PBEsol on HSE06 geometries run on m-HfO2, Sr-on-Hf substitution adjacent to a vacant O site (Sr_Hf–Va_O), charge -1, spin 1/2, on the O site with 3 Hf at a mean 2.08 Å, about C1 symmetry, nucleus: O with 3 Hf at 2.06 to 2.13 Å, 2.13 Å from the atom with the most spin finished: isotropic ¹⁷O hyperfine coupling a = -8.24 MHz, axial ¹⁷O hyperfine coupling b (A∥ = a + 2b) = -2.10 MHz, quadrupole coupling eQVzz/h of ¹⁷O = 0.80 MHz, net spin on the atom (in its Voronoi cell) = 0.037 electrons